methylated a-SiO2 slab modeling SiOCH, bearing 2.8 Si-CH3 groups and 1.4 OH groups per nm², reaction O-H* + Ta(NtBu)(NMe2)3 → O-Ta(NHtBu)(NMe2)3* (Ta(NtBu)(NMe2)3 = (tert-butylimido)tris(dimethylamido)tantalum) at a full inhibitor layer of (dimethylamino)trimethylsilane (bound by SiMe3(NMe2) + H* → SiC3H9* + C2H7N; 0.7 per nm²), in-plane cell area 1.45 nm² by rev-vdW-DF2//r2SCAN+rVV10 (remark: not checked against measurements; one patch of a glass that a learned potential made; the slab may have a lower form) → TS energy relative to separated reactants 0.17 eV, ΔE‡ (from the adsorbed state) 1.03 eV, ΔE‡ shift of the TS level by the inhibitor (inhibited − uninhibited, best site on each) 0.90 eV, ΔE_r for forming the adsorbed products from the non-interacting reactants -1.24 eV